formula & space group & functional & hole effective mass (harmonic mean over directions) [m₀] \\
\hline
trigonal Sc2H2ClBr3 & P3m1 & r2SCAN & 1.527 \\